First-principles data

alpha-quartz silica (space group P3221, #154), P substituting for Si (PSi), minimum-energy configuration at every charge state; DD-r2SCAN (remark: not checked against measurements); relaxation volume ΔV_rel of the -1 charge state, Fermi energy at the valence band edge: 7.7 Å^3; Ω_rel for q = -1 with EF at the conduction-band minimum: -13.0 Å^3; biaxial strain coefficient of the formation energy ((001) plane, tensile strain positive) in charge state -1, Fermi energy at the valence-band maximum: -84 meV/%; strain derivative of the defect formation energy for uniaxial stress along [100] (tensile strain positive), charge state -1, EF at the VBM, minimum over defect orientations: -54 meV/%; max. dE_f/dε over orientations (uniaxial stress ∥ [100], tensile ε > 0, q = -1, EF = E_VBM): -24 meV/%